Within r²SCAN, W3Al4 [I4/mmm, tetragonal] is found to have a formation energy of 0.0 eV per atom.